When Mo3PtSeS3Te4 (R3m) is calculated with r2SCAN, the average volume per atom is 23.0 Å³/atom.
When ordered AgAlSe0.5S1.5 (C2) is calculated with HSE06, the calculated E_gap is 2.96 eV.
We ran mBEEF on a neutral tungsten-on-tin antisite (site 2 of 2) in intermetallic WPd12Sn3 (P4/mmm) (periodic cell with 32 atoms) and found that its density of states N(E) averaged over approximately EF ± 0.4 eV is 0.677 states/eV per atom.
We ran r2SCAN+rVV10 on intermetallic Ni2AuSn2(11-20) (P3m1) (6.4 Å thick film) and found that its work function is 4.67 eV.